PET-OMat-S (machine-learned potential) gives Ca6SeS5 (C2/m) a Voigt–Reuss–Hill shear modulus of 37.34 GPa, a VRH Young's modulus of 90.45 GPa, a highest Γ-point phonon frequency of the simulation cell of 266.8 cm^-1, an isotropic Poisson ratio (VRH) of 0.211, a polycrystalline longitudinal sound velocity of 6.058 km/s and a S-wave velocity of the polycrystalline material of 3.666 km/s.
revTPSS predicts that Al4Zr2C5 (C2/m) has a N(E) within ~0.4 eV of EF of 0.171 states/eV per atom.
PBEsol predicts that the IrNi4Zn5(110) surface (P4/mmm) (8.3 Å film) has an E_surf of 1.8 J/m².
optB88-vdW gives Sr6Zn5Al (Cmmm) a N(E) within ~0.4 eV of EF of 0.630 states/eV per atom.
PBEsol gives PbSnMgSe3 (C2) a volume of 25 Å³ per atom.
SOGGA predicts that V5GaGe2 (I4/mcm) has a N(E) within ~0.4 eV of EF of 0.846 states/eV per atom.
r2SCAN predicts that a neutral V_Cl center in Fr2AgInCl6 (Fm-3m) (40-atom cell) has an average outward displacement of the defect's nearest neighbors of 0.059 Å and a largest displacement of a host atom of 0.154 Å.
MS1 gives Hf3Ti4C2N5 (R3m) a N(E) within ~0.4 eV of EF of 0.320 states/eV per atom.
GFN1-xTB (tight binding) predicts that InB4P5 (Imm2) has a N(E) within ~0.4 eV of EF of 0.018 states/eV per atom.
DD-PBE0 gives a Cd_In center (site 1 of 3) in In3GaAl3N7 (Cm) (1 in 6) a calculated largest gap near EF of 1.013 eV and a calculated highest occupied to lowest unoccupied eigenvalue gap of 0.000 eV.
LDA gives a neutral Ni-on-Te antisite (5-fold site) in Ni6AlTe2 (Cm) (36-atom cell) a N(E) within ~0.4 eV of EF of 1.089 states/eV per atom, a total spin magnetic moment of the cell of 0.000 μ_B and a maximum site-projected spin moment of 0.000 μ_B.
PBEsol predicts that the Mg5MnPt6(001) surface (Immm) (6.2 Å film) has an E_surf of 1.6 J/m².
HSEsol gives the (10-10) surface of Al3PAs2 (P63mc) (6.9 Å film) a CBM depth below vacuum of 3.7 eV.
HISS gives Ta3Nb2TiC6 (P-1) a N(E) within ~0.4 eV of EF of 0.258 states/eV per atom.
HSE06+D3 gives a two-dimensional crystal of Sn2TeSe6 (C2/m) (1 layer) a mean NN distance of 2.708 Å, a separation of the outermost nuclei along the surface normal of 3.251 Å, a lattice constant a of 3.845 Å and a b-axis lattice constant of 19.95 Å.
HSE06 predicts that a Sn_Nb center in cubic Laves phase NbCr2 (1 in 8) has a substitutional energy of -0.2 eV.
r2SCAN gives the Ti2MoGe2Si4(001) surface (C222) (19.6 Å film) an E_surf of 2.1 J/m².
PBEsol predicts that the (100) surface of TiNi8 (I4/mmm) (14.9 Å film) has an E_surf of 2.9 J/m².
r2SCAN+rVV10 predicts that Fe substituting for Cu in NiCu2Sn4 (R-3m) (1 in 8) has a N(E) within ~0.4 eV of EF of 0.393 states/eV per atom, a spin polarization around the Fermi energy of -3.35 %, a total spin magnetic moment of the cell of 2.674 μ_B and a maximum site-projected spin moment of 2.614 μ_B.
optB88-vdW predicts that a neutral Si vacancy (site 7 of 8) in Pt5Ni3Si8 (Pm) (32-atom cell, from the pure elements) (remark: doubtful: it includes the strain energy of another functional's geometry) has an energy of formation of 0.9 eV.
vdW-DF2 predicts that the MnPd10(100) surface (C2/m) (13.4 Å film) has a work function φ of 5.3 eV.
WC gives the ordered TaW0.5Mo0.5(110) surface (P4/mmm) (9.1 Å film) a work function φ of 4.4 eV.
optPBE-vdW gives a slab model of the (001) surface of Sc5Bi4Se (about 15 Å thick (on the ordered crystal's own axes)) a work function φ of 4.1 eV.
PBEsol gives a neutral H_i center in RaHN (I4mm) (24-atom cell) a total spin magnetic moment of the cell of 1 μ_B and a maximum site-projected spin moment of 0.189 μ_B.